Task: estimate the HSE06 ΔSCF on r2SCAN geometries result for a N_{P}-Si_{In} pair in zincblende InP (space group F-43m) (charge +1, atom: P with 1 Si at 2.34 Å and 3 In at 2.61 to 2.66 Å, 2.3 Å from the defect) (remark: such values missed their lab check, which had only other elements; one k-point can split like atoms by about 0.3 eV).
Answer: EB(P 2p) − EB(P 2p, perfect crystal) 0.58 eV